Calculated properties

DFT (r2SCAN) gives the I interstitial (I<sub>i</sub>) in LaNi<sub>2</sub>ZnAl<sub>4</sub> intermetallic in Immm a change in total magnetic moment of the cell on adding one I atom of 0.00 μ_B.

DFT (r2SCAN) gives the I interstitial (I<sub>i</sub>) in TiMoAl<sub>6</sub> intermetallic in P4/mmm a change in total magnetic moment of the cell on adding one I atom of 1.97 μ_B.